Computed values

Ba4YIr3O12 (space group C2/m)
functional: r2SCAN meta-GGA
Curie Weiss temperature: -3.9 K